DFT results

| Formula | Symmetry | Case | Theory | Result |
|---|---|---|---|---|
| Sr2Hf2Pb2Bi | Cc | - | rev-vdW-DF2 | DOS within ~0.4 eV of E_F 0.723 states/eV per atom |
| AlB2-type ZrB2 | - | - | AM05 | calculated VBM–CBM gap 0.00 eV |
| ordered Sn0.375Ge0.625 | P3m1 | at p = 0.5 GPa | GGA-PBE | calculated VBM–CBM gap 0.00 eV |
| hexagonal WSi2 | - | +2.4% biaxial strain parallel to (0001), zero out-of-plane strain | PW91 | elastic strain energy 22.02 meV atom⁻¹; average in-plane normal stress (+ tensile, − compressive) 10.05 GPa |